Hf2N2IBr, sheet, two layers, parallel, I over Br
functional: AM05
remark: doubtful
electron affinity: 4.8 eV

hexagonal LiTaNCl (P-6m2)
functional: r²SCAN+rVV10
remark: doubtful
density of states within about 0.4 eV of the Fermi level: 0.372 states/eV per atom

zirconium disulphide, 2D form, two layers, turned 180°, S over a deeper S
functional: DFT (LDA)
remark: doubtful
electron affinity: 5.6 eV

ordered In0.5Ga0.5S, 2D form, two layers, parallel, S over Ga
functional: DFT (LDA)
remark: doubtful
ionization energy: 5.8 eV